Computed values

Hg$_2$BeSeTe$_2$ in P3m1 was studied in PBEsol, where its volume equals 28.6 Å³/atom. Ti$_4$TaCrSi$_4$ in P3m1 was studied in HSE06 (remark: doubtful), where its volume equals 17.7 Å³/atom.